According to ωB97X-D3(BJ), gaseous ScCl3(NH3)⁺ (doublet, cation of: amminetrichloroscandium) has a zero-point vibrational energy (ZPVE) of 1.149 eV, a lowest harmonic wavenumber ν̃_min of 38 1/cm and a maximum harmonic wavenumber ν̃_max of 3542 1/cm.